DFT results

a-SiO$_2$ (4.1 OH/nm²), etch step (*O)SiCl3 + HF(g) → *OH + SiCl3F(g) (HF breaking the last Si-O back bond; once the site has reacted with 2 HCl), Si site with initial bond lengths Si-O 1.61 Å and Si-Cl 2.01, 2.03, 2.04 Å, breaking the 1.61 Å bond, 1.45 nm² cell | HSE06-D3(BJ)//r2SCAN+rVV10 with a ωB97M-V cluster correction (remark: r2SCAN+rVV10 missed its lab check on barriers; one patch of a glass that a learned potential made; one site of one small amorphous model; the surface is metastable, as it has a lower form) | activation energy from the adsorbed state 1.50 eV | saddle-point energy relative to the separated-reactant asymptote 0.89 eV | activation energy of the reverse reaction starting from the adsorbed products 1.26 eV
Si(100)-(2×1) with one OH and one H on each dimer, all OH on the same side of the dimer row, etch step (*Si)2(*SiH)Si(OH) + HF(g) + H2O(g) → (*Si)(*SiH)SiF(OH) + *SiH + H2O(g) (HF breaking the Si-Si back bond, with H2O as the proton's relay), 1.18 nm^2 surface supercell | HSE06-D3(BJ)//r2SCAN+rVV10 with a ωB97M-V cluster correction (remark: r2SCAN+rVV10 missed its lab check on barriers; a higher saddle may lie on the way) | activation energy from the adsorbed state 1.86 eV | saddle-point energy relative to the separated reactants 0.54 eV | activation energy of the reverse reaction, measured from the adsorbed products 2.06 eV
Si0.5Ge0.5(100), with OH on each dimer's Si and H on its Ge, on alternate sides of the row, reaction Ge-H* + BuSH → Ge-SBu* + H2 (BuSH = butanethiol), simulation cell cross-section 1.22 nm² | rev-vdW-DF2//r2SCAN+rVV10 (remark: r2SCAN+rVV10 missed its lab check on barriers; one random arrangement of the alloy) | activation barrier from the adsorbed state 1.45 eV | ΔE‡ relative to the separated reactants 0.82 eV
hydroxylated m-HfO$_2$(001) with 7.6 bridging OH groups per nm², reaction O-H* + O-Hf(NEtMe)3* → (O)2Hf(NEtMe)2* + HNEtMe (later ligand exchange; following O-H* + Hf(NEtMe)4 → O-Hf(NEtMe)3* + HNEtMe; the grafted Hf is bonded to two O and one OH of the surface), periodic surface cell, 1.06 nm² | ωB97M-V//r2SCAN+rVV10 (remark: r2SCAN+rVV10 missed its lab check on barriers) | E$_{act}$ 0.61 eV | reverse reaction barrier relative to the adsorbed product state 1.31 eV | overall reaction barrier, maximum energy rise from any state to a subsequent state, including product desorption 1.42 eV